{"formula": "gas-phase reaction Al(dmap)I2 → Al(CH3)I2 + CH3N(CH3)CH2CHO", "case": "dmap: 1-dimethylamino-2-propoxide", "xc": "ωB97M-V//PBE0-D3(BJ)", "remark": "not checked against measurements", "reaction enthalpy at 298 K [kJ/mol]": 297.1}
{"formula": "the gas-phase reaction WHF4 → WF3 + HF", "xc": "ωB97M-V//PBE0-D3(BJ)", "remark": "not checked against measurements", "reaction enthalpy at 298 K [kJ/mol]": 188.8, "Gibbs energy of reaction at 298 K and 1 bar [kJ/mol]": 146, "Gibbs energy of reaction at 500 K and 1 bar [kJ/mol]": 117, "Gibbs energy of reaction at 700 K and 1 bar [kJ/mol]": 88}
{"formula": "gas-phase addition MoO2(acac)2 + HCl → MoO(acac)2(OH)Cl", "case": "acac: acetylacetonate", "xc": "ωB97M-V//ωB97X-D3(BJ)", "remark": "not checked against measurements", "reaction enthalpy at 298 K [kJ/mol]": 13.6, "Gibbs energy of reaction at 100 °C and 1 bar [kJ/mol]": 67.4, "Gibbs energy of reaction at 200 °C and 1 bar [kJ/mol]": 82.0, "Gibbs energy of reaction at 300 °C and 1 bar [kJ/mol]": 96.7, "Gibbs energy of reaction at 400 °C and 1 bar [kJ/mol]": 111.2}
{"formula": "gas-phase reaction Mg(OMe)2 + H2O → Mg(OH)(OMe) + MeOH", "xc": "r²SCAN-D4//PBE0-D3(BJ)", "remark": "not checked against measurements", "reaction enthalpy at 298 K [kJ/mol]": 0.4}
{"formula": "OsO4 + SiH4 → OsH(O)3(SiH3O) (addition, gas phase)", "xc": "r²SCAN-D4//ωB97X-D3(BJ)", "remark": "not checked against measurements; a species has a lower, rearranged form", "reaction enthalpy at 298 K [kJ/mol]": -4.2}
{"formula": "the gas-phase reaction Zn(NiPr2)2 → Zn(NHiPr)(NiPr2) + propene", "xc": "PBE0-D3(BJ)", "remark": "not checked against measurements", "reaction enthalpy at 298 K [kJ/mol]": 85.5, "reaction entropy at 298 K and 1 bar [J/(mol K)]": 199}
{"formula": "gas-phase reaction MoOCl3 → MoCl3 + O", "xc": "CCSD(T)//PBE0-D3(BJ)", "remark": "not checked against measurements", "reaction enthalpy at 298 K [kJ/mol]": 586.4}
{"formula": "the gas-phase reaction Rh(C2H4)2(acac) → Rh(C2H4)(acac) + C2H4", "case": "acac: acetylacetonate", "xc": "rev-vdW-DF2//PBE0-D3(BJ)", "remark": "not checked against measurements", "reaction enthalpy at 298 K [kJ/mol]": 179.5}